fcc Cu(100) with an ordered (1×1) H monolayer, primitive surface mesh | r2SCAN (remark: not checked against measurements; the layer's order was imposed; the layer has no moiré or disorder to scatter from) | interband share of electron reflection 0.00
fcc Ir(110) with a flat, clean surface, primitive surface cell | r2SCAN (remark: not checked against measurements) | interband share of electron reflection 0.25